{"compound": "Gd2Pt5Si2", "space_group": "P4/mmm, #123", "method": "GGA-PBEsol", "frequency of the lowest Γ-point optical mode (negative values denote imaginary frequencies) [cm-1]": 70.80}
{"compound": "ZnLuAlTe4", "space_group": "I-4", "method": "r²SCAN", "m_e* [m_e]": 0.45}
{"compound": "SbTeSe3", "space_group": "P21/m, #11", "method": "r²SCAN", "calculated bandgap [eV]": 0.00}
{"compound": "TiRuNiSi3", "space_group": "Pm, #6", "method": "MACE-MPA-0 (machine-learned potential)", "B_0 [GPa]": 164}
{"compound": "Mg4Pd3Au", "space_group": "R-3m, #166", "method": "GGA-PBEsol", "B_0 [GPa]": 102}
{"compound": "NbI5", "space_group": "P-1, #2", "system": "under 6 GPa", "method": "BEEF-vdW", "calculated bandgap [eV]": 0.23, "lab value": "NbI5 (phase not stated) at ambient pressure: band gap 1.0 eV"}
{"compound": "CaCu2Ga", "space_group": "R-3m, #166", "method": "HSE", "calculated bandgap [eV]": 0.00}
{"compound": "CI3F", "space_group": "Pnma", "system": "at 1.5 GPa", "method": "rVV10", "average volume per atom [Å^3/atom]": 28.3}